DFT results

RPBE on r2SCAN geometries gives nitrogen-site silicon (Si_N) in trigonal Ta₂N in P3̄1m, trigonal (the lowest of the inequivalent sites) (remark: not checked against measurements) a solution energy of Si relative to bulk Si and N₂ of 4.39 eV. optB86b-vdW on r2SCAN geometries gives tantalum-site silicon (Si_Ta) in cubic TaC in Fm3̄m, cubic (remark: not checked against measurements) a dissolution energy of Si with elemental bulk Si and Ta as reference states of 3.38 eV.